DFT-r2SCAN gives an In atom (bonded to 5 O; 2.60 Å from the defect) at an O vacancy holding one H (charge +1; as H on metal; the missing O was bonded to 3 In; nearest metals In at 1.9 Å, In at 2.3 Å, In at 2.6 Å, Zn at 3.3 Å and Zn at 3.3 Å) in a-InZnO (In:Zn = 1:1) (remark: not checked against measurements; a learned potential made the glass; includes a lasting rearrangement of the glass; without the cell's charged background, about 0.2 eV higher per unit of positive charge; with the core hole its sign may differ) an initial-state In 1s binding-energy shift (relative to its element's mean in the defect-free film) of 0.15 eV and an initial-state In 1s binding-energy shift (relative to the same atom without the defect) of -0.19 eV. DFT-r2SCAN gives an In atom (bonded to 5 O; 2.98 Å from the defect) at interstitial H (charge -1; as a hydroxyl; nearest metals In at 2.6 Å, In at 2.7 Å, In at 2.7 Å, In at 3.0 Å and In at 3.1 Å) in In-Ga-Zn oxide (amorphous, 4:1:1 metal atomic ratio) (remark: not checked against measurements; a learned potential made the glass; it may ionize in a larger cell; metals trap two of the electrons, and in HSE06 such forms are almost never as stable as charge +1; without the cell's charged background, about 0.2 eV higher per unit of positive charge; with the core hole its sign may differ) an initial-state In 1s binding-energy shift (relative to its element's mean in the defect-free film) of -0.22 eV and an initial-state In 1s binding-energy shift (relative to the same atom without the defect) of 0.08 eV. DFT-r2SCAN gives an In atom (bonded to 6 O; 2.59 Å from the defect) at an O vacancy holding two H (charge +2; as one H on metal and a hydroxyl; the missing O was bonded to 4 In; nearest metals In at 2.1 Å, In at 2.2 Å, In at 2.5 Å, In at 2.6 Å and Ga at 3.6 Å) in a-InGaO (In:Ga = 2:1) (remark: not checked against measurements; a learned potential made the glass; without the cell's charged background, about 0.2 eV higher per unit of positive charge; with the core hole its sign may differ) an initial-state In 1s binding-energy shift (relative to its element's mean in the defect-free film) of 0.28 eV and an initial-state In 1s binding-energy shift (relative to the same atom without the defect) of 0.34 eV. DFT-r2SCAN gives an In atom (bonded to 5 O; 2.66 Å from the defect) at interstitial H (charge +1; as a hydroxyl; nearest metals Ga at 2.5 Å, In at 2.7 Å, Zn at 2.7 Å, Zn at 2.7 Å and Zn at 2.9 Å) in In-Ga-Zn oxide (amorphous, 1:1:2 metal atomic ratio) (remark: not checked against measurements; a learned potential made the glass; without the cell's charged background, about 0.2 eV higher per unit of positive charge; with the core hole its sign may differ) an initial-state In 1s binding-energy shift (relative to its element's mean in the defect-free film) of 0.42 eV and an initial-state In 1s binding-energy shift (relative to the same atom without the defect) of 0.33 eV. DFT-r2SCAN gives an In atom (bonded to 5 O; 3.76 Å from the defect) at an O vacancy (charge 0; the missing O was bonded to 4 In; nearest metals In at 1.9 Å, In at 2.3 Å, In at 2.5 Å, In at 2.7 Å and Zn at 3.1 Å) in a-InZnO (In:Zn = 5:1) (remark: not checked against measurements; a learned potential made the glass; it may ionize in a larger cell; with the core hole its sign may differ) an initial-state In 1s binding-energy shift (relative to its element's mean in the defect-free film) of -0.06 eV and an initial-state In 1s binding-energy shift (relative to the same atom without the defect) of 0.09 eV. DFT-r2SCAN gives an In atom (bonded to 6 O; 3.93 Å from the defect) at an O vacancy holding two H (charge 0; as two H on metals; the missing O was bonded to 2 In and 2 Zn; nearest metals Zn at 2.1 Å, In at 2.3 Å, In at 2.5 Å, In at 3.0 Å and Zn at 3.3 Å) in a-InZnO (In:Zn = 2:1) (remark: not checked against measurements; a learned potential made the glass; includes a lasting rearrangement of the glass; with the core hole its sign may differ) an initial-state In 1s binding-energy shift (relative to its element's mean in the defect-free film) of -0.44 eV and an initial-state In 1s binding-energy shift (relative to the same atom without the defect) of -0.30 eV. DFT-r2SCAN gives an In atom (bonded to 5 O; to 6 O without the defect; 2.63 Å from the defect) at an O vacancy (charge 0; the missing O was bonded to 2 In and 2 Zn; nearest metals Zn at 1.4 Å, Zn at 1.5 Å, In at 2.4 Å, In at 2.6 Å and Zn at 3.6 Å) in In-Ga-Zn oxide (amorphous, 3:1:1 metal atomic ratio) (remark: not checked against measurements; a learned potential made the glass; with the core hole its sign may differ) an initial-state In 1s binding-energy shift (relative to its element's mean in the defect-free film) of 0.28 eV and an initial-state In 1s binding-energy shift (relative to the same atom without the defect) of 0.20 eV. DFT-r2SCAN gives an In atom (bonded to 6 O; 3.84 Å from the defect) at an O vacancy holding one H (charge +1; as H on metal; the missing O was bonded to 1 In and 2 Ga; nearest metals Ga at 1.7 Å, Ga at 2.1 Å, In at 2.5 Å, Ga at 3.0 Å and Zn at 3.6 Å) in amorphous In-Ga-Zn oxide (In:Ga:Zn = 3:2:1) (remark: not checked against measurements; a learned potential made the glass; without the cell's charged background, about 0.2 eV higher per unit of positive charge; with the core hole its sign may differ) an initial-state In 1s binding-energy shift (relative to its element's mean in the defect-free film) of -0.24 eV and an initial-state In 1s binding-energy shift (relative to the same atom without the defect) of -0.14 eV. DFT-r2SCAN predicts that an In atom (bonded to 4 O; to 5 O without the defect; 2.30 Å from the defect) at an O vacancy (charge 0; the missing O was bonded to 4 In; nearest metals In at 1.9 Å, In at 2.1 Å, In at 2.3 Å, In at 2.8 Å and In at 3.9 Å) in glassy In2O3 (remark: not checked against measurements; a learned potential made the glass; the structure isn't a minimum in HSE06; it may ionize in a larger cell; with the core hole its sign may differ) has an initial-state In 1s binding-energy shift (relative to its element's mean in the defect-free film) of 0.30 eV and an initial-state In 1s binding-energy shift (relative to the same atom without the defect) of 0.42 eV. DFT-r2SCAN gives an In atom (with a share of the trapped electrons; neighbours O at 2.11, 2.15, 2.17 and 2.23 Å; nearest metal In at 2.93 Å; 2.76 Å from the defect) at interstitial H (charge -1; as a hydroxyl; nearest metals In at 2.5 Å, In at 2.7 Å, In at 2.8 Å, Ga at 2.8 Å and Ga at 2.9 Å) in amorphous In-Ga-Zn oxide (In:Ga:Zn = 10:1:1) (remark: not checked against measurements; a learned potential made the glass; it may ionize in a larger cell; metals trap two of the electrons, and in HSE06 such forms are almost never as stable as charge +1; without the cell's charged background, about 0.2 eV higher per unit of positive charge; with the core hole its sign may differ) an initial-state In 1s binding-energy shift (relative to its element's mean in the defect-free film) of 0.34 eV and an initial-state In 1s binding-energy shift (relative to the same atom without the defect) of 0.28 eV.